Relaxed structures from a DFT study of a free-standing 0.76 nm diameter [100] nanowire of ScAl (Pm-3m); 8 atoms per repeat

They can include metastable forms, forms that only their symmetry keeps from distorting, and reference structures, such as a clean host or a free molecule. Many lattices were held, and may come from another functional.

A wire (4 Al and 4 Sc atoms), relaxed in PBEsol:
8
Lattice="3.3735 0 0 0 17.8 0 0 -8.9 15.4153" pbc="T F F"
Sc 1.687 2.932 5.522
Sc 1.687 5.967 5.521
Al 0 1.519 7.171
Al 0 7.382 7.173
Al 0 4.45 7.515
Sc 1.686 2.535 9.192
Sc 1.687 6.365 9.192
Al 0 4.45 10.375

A wire (4 Al and 4 Sc atoms), relaxed in r2SCAN:
8
Lattice="3.3735 0 0 0 17.8 0 0 -8.9 15.4153" pbc="T F F"
Sc 1.687 2.914 5.499
Sc 1.687 5.986 5.499
Al 0 1.496 7.169
Al 0 7.404 7.169
Al 0 4.45 7.522
Sc 1.687 2.52 9.205
Sc 1.687 6.38 9.205
Al 0 4.45 10.393

A wire (4 Al and 4 Sc atoms, net moment 1.5 μB), relaxed in r2SCAN:
8
Lattice="3.3735 0 0 0 17.8 0 0 -8.9 15.4153" pbc="T F F"
Sc 1.687 2.918 5.532
Sc 1.687 5.982 5.532
Al 0 1.448 7.164
Al 0 7.452 7.164
Al 0 4.45 7.516
Sc 1.687 2.521 9.177
Sc 1.687 6.379 9.177
Al 0 4.45 10.399
